Computed values

When Pb2CaB6O12 (R-3) is calculated with DFT-LDA, the calculated band gap is 4.15 eV. When MnFeCo3Ni3 (C2/m, monoclinic) is calculated with HSE06 hybrid DFT, the calculated band gap is 0.00 eV. We ran WC on SiSb3 (R-3m) and found that its calculated band gap is 0.00 eV. We ran TM on ordered InTe0.5Se0.5 (P-6m2, hexagonal) (P-6m2 configuration, 0% heteroatomic pairs) and found that its calculated band gap is 0.44 eV. We ran evGW0@PBEsol on ordered SrCaMg0.5Cd0.5P2 (Cm, monoclinic) (uniaxial [100] strain of +1%) and found that its calculated band gap is 2.06 eV. We ran optPBE-vdW on IrFeZn6 (Pmm2, orthorhombic) (remark: not the ground state) and found that its calculated band gap is 0.00 eV. When GaBAs2 (R3m, rhombohedral) is calculated with SCAN, the calculated band gap is 0.40 eV. When ordered Zn0.2Hg0.8S0.4Se0.6 (Imm2, orthorhombic) (same cell size and shape as CdHg4S2Se3) is calculated with HSE06 hybrid DFT, the calculated band gap is 0.29 eV. We ran r2SCAN meta-GGA on Lu3Ru2Al (P4/mmm, tetragonal) and found that its calculated band gap is 0.00 eV. When SrGe2Se3 (Immm, orthorhombic) (same cell size and shape as SrSn2Se3) is calculated with r2SCAN meta-GGA, the calculated band gap is 1.30 eV. We ran HSE06 hybrid DFT on CaIn2PbCl6 (R3) and found that its calculated band gap is 4.41 eV. We ran r2SCAN meta-GGA on epsilon-indium sulphide ([0001] axis strained by +1.5%, remaining dimensions unchanged) and found that its calculated band gap is 0.88 eV. Experiment gives unstrained In2S3 (β, I41/amd) a band gap of 2.0 eV. When CuAs2O6 (P-1, triclinic) (same cell size and shape as CuV2O6) is calculated with r2SCAN meta-GGA, the calculated band gap is 1.08 eV. When germanium oxide (GeO2) (C2/m, monoclinic) is calculated with HSE06 hybrid DFT, the calculated band gap is 5.59 eV. When GeO2 (rutile, P42/mnm) is measured, the band gap is 4.68 eV. We ran DSH on lead(II) molybdate (PbMoO4) (I4_1/a, tetragonal) (at 16 gigapascals) and found that its calculated band gap is 2.79 eV. When HfTi2Cr2N5 (R3m, rhombohedral) (+1.6% biaxial strain parallel to (0001)) is calculated with HSE12, the calculated band gap is 0.00 eV.